DFT results

SnGe (P2, #3) by GGA-PBEsol -> min. NN distance for Sn 2.800 angstrom